Computed values

Compound; Space group; Method; Remark; E_f [eV per atom]; measured
Ti₂MoSiGe₅; C2; SCAN+rVV10; doubtful: it includes the strain energy of another functional's geometry; -0.42; -
Ir₃Co₄Pt; P4mm; MACE-MPA-0 (machine-learned potential); -; 0.07; -
CoAuInSb; P1̄; PBEsol; -; -0.05; -
Ba₂Mn₃O₅; Immm; r2SCAN; -; -2.33; -
ordered PbHg₀.₅Zn₀.₅Se₂; Pm; SCAN+rVV10; doubtful: it includes the strain energy of another functional's geometry; -0.38; -
SnHgSe₂; P3m1; HSE06; doubtful: it includes the strain energy of another functional's geometry; -0.21; -
C₇H₈N₄Te; P2₁; rVV10; -; -0.01; -
La₂Y₃ScSe₉; P3m1; HSE06; -; -2.01; -
Rh₂CoAl₃; P4/mmm; HSE06; doubtful: it includes the strain energy of another functional's geometry; -1.11; -
ScMnSi; Pnma; r2SCAN; doubtful: it includes the strain energy of another functional's geometry; -0.63; -
Ti₄PtNiAl₆; Imm2; optB88-vdW; doubtful: it includes the strain energy of another functional's geometry; -0.55; -
Lu₆MnAs₂; P6̄2m; PET-OMat-S (machine-learned potential); -; -0.63; -
SnBi3O7; C2221; MACE-MPA-0 (machine-learned potential); -; -1.46; -
Al4P3Bi; I-42m; r2SCAN; -; -0.49; -
C2H6Cd; P21/c; LDA; doubtful: it includes the strain energy of another functional's geometry; -0.02; -
Ag₇Al; I4/mmm; LDA; doubtful: it includes the strain energy of another functional's geometry; -0.03; -
WRh3; Pm-3m; PBEsol; -; -0.25; -
TaNb2MoAs4; Pmm2; r2SCAN; -; -0.62; -
Cr₂MoZn₁₂; I4/m; PET-OMat-S (machine-learned potential); -; 0.12; -
ordered Be₂ZnSe₂.₅Te₀.₅; P3m1; r2SCAN; -; -0.79; -
Sr₂RhMnN; P4/mmm; HSE06; doubtful: it includes the strain energy of another functional's geometry; -0.20; -
V5Pt3; P-4m2; r2SCAN; -; -0.48; -
scotlandite (lead sulfite); -; r2SCAN; -; -1.45; PbSO3 (phase not stated): formation enthalpy -669.9 kJ/mol, or -1.389 eV/atom (298 K)
ZrSiC₂; R3m; SevenNet-0 (machine-learned potential); -; -0.11; -